At the DFT (PBEsol) level, monoclinic Pt₂AuAg [C2/m] shows a lattice constant a of 9.518 Å, a lattice constant b of 2.787 Å, a lattice constant c of 4.821 Å, a density of 18.31 g/cm³, a mean distance to the nearest neighbour of 2.783 Å and a β of the conventional cell of 99.76 °. According to DFT (PBE), monoclinic Fe₈Co₅Ni₃ [P2/m] has a lattice constant a of 6.128 Å, a lattice constant b of 3.069 Å, a lattice constant c of 9.849 Å, a density of 8.293 g/cm³, a mean distance to the nearest neighbour of 2.457 Å and a β of the conventional cell of 97.33 °. As measured, RuSe2 (Pa-3) has a = 5.933 Å (pyrite) and a density of 8.25 g/cm³ (pyrite). According to PBE+D3(BJ), cubic RuSe₂ [Pa-3] has a lattice constant a of 5.935 Å, a density of 8.228 g/cm³, a mean distance to the nearest neighbour of 2.468 Å and a shortest distance from Ru to another atom of 2.468 Å. At the PBE+D3(BJ) level, TiW2NbS8 [P3m1] (+2% biaxial strain in the (0001) plane) shows a lattice constant a of 3.286 Å, a lattice constant c of 23.71 Å, a density of 5.729 g/cm³, a mean distance to the nearest neighbour of 2.438 Å, a shortest distance from S to its first shell of neighbours of 2.416 Å and a longest distance from S to its first shell of neighbours of 2.466 Å. According to DFT (PBE), rhombohedral Y₂Sc₂Al₃N₇ [R-3m] (+3.6% biaxial strain parallel to (0001)) has a lattice constant a of 3.277 Å, a lattice constant c of 53.12 Å, a density of 4.505 g/cm³, a mean distance to the nearest neighbour of 2.250 Å, a shortest distance from Sc to its first shell of neighbours of 2.283 Å and a longest distance from Sc to its first shell of neighbours of 2.295 Å. According to DFT (PBEsol), Al2PAs [R3m] (+3% biaxial strain in the (0001) plane) has a lattice constant a of 4.060 Å, a lattice constant c of 19.01 Å, a density of 2.934 g/cm³, a mean distance to the nearest neighbour of 2.414 Å, a shortest distance from P to its first shell of neighbours of 2.374 Å and a longest distance from P to its first shell of neighbours of 2.446 Å. At the DFT (PBE) level, HfZr2TiO8 [Cm] (at 8 GPa) shows a lattice constant a of 10.96 Å, a lattice constant b of 3.939 Å, a lattice constant c of 7.854 Å, a density of 5.633 g/cm³, a mean distance to the nearest neighbour of 1.994 Å and a shortest distance from Hf to its first shell of neighbours of 2.017 Å. At the DFT (PBE) level, monoclinic ordered Mg₀.₂₅Cd₀.₅Zn₀.₂₅Te [Cm] (+2% biaxial strain parallel to (001)) shows a lattice constant a of 15.51 Å, a lattice constant b of 4.672 Å, a lattice constant c of 7.825 Å, a density of 4.928 g/cm³, a mean distance to the nearest neighbour of 2.784 Å and a shortest distance from Cd to its first shell of neighbours of 2.852 Å.